Calculated properties

- Sc4Se3STe2 (C2): GGA-PBEsol (remark: without LO-TO splitting) highest zone-center phonon frequency 291 cm⁻¹